SrCaAuSi$_3$ in Fmmm, no. 69, neutral point defect Sr$_\text{Ca}$, supercell of 24 atoms by r2SCAN+SOC => DOS near E$_F$ (about ±0.4 eV) 0.198 states/eV per atom